DFT results

formula & symmetry & case & theory & result & measured \\
\hline
SbAsO3 & P21/c & - & DFT-HSE06 & calculated lowest direct bandgap 4.65 eV & - \\
K$_{6}$AlO$_{3}$ & P$\bar{1}$ & wavelength: 633, thickness: 10 & r2SCAN, from the optical spectrum & conduction-electron plasma energy 1.98 eV & - \\
GeSb2B6N6Te & P3 & (0001) surface & r2SCAN+rVV10 & surface energy γ 0.14 J m⁻² & - \\
GaSBr(010) surface & Pmn2$_{1}$ & - & r2SCAN+rVV10 & surface energy γ 0.12 J m⁻² & - \\
LuZnF5 & C2/c & - & PBE0 & formation enthalpy -3.44 eV atom⁻¹ & - \\
Cs5As6I & P-6m2 & - & r2SCAN+rVV10 & bulk modulus 17 GPa & - \\
BaCaSn$_{2}$Te$_{2}$O$_{12}$ & P312 & - & DFT-HSE06 & calculated lowest direct bandgap 4.70 eV & - \\
InNb$_{2}$O$_{6}$ & C2/m & - & DFT-r2SCAN & calculated density 5.41 g/cm3; energy relative to competing phases 108 meV/atom; cohesive energy 6.08 eV atom⁻¹; total density of states (TDOS) at E$_{F}$ 0.34 per eV per atom & - \\
Sn$_{4}$WO$_{11}$(100) surface & P$\bar{1}$ & - & DFT-r2SCAN & E$_{vac}$ − E$_{VBM}$ 8.45 eV & - \\
LaAsTe & Pnma & - & r2SCAN+rVV10 & rigidity modulus 39 GPa; Young's modulus 97 GPa & - \\
BiScO$_{3}$ & Pnma & - & DFT-r2SCAN & rigidity modulus 76 GPa; Young's modulus 197 GPa & - \\
MgMoO$_{4}$ & P$\bar{1}$ & - & DFT-r2SCAN & formation enthalpy -2.47 eV atom⁻¹ & MgMoO4 (C2/m): formation enthalpy -329.9 kcal/mol (298 K) \\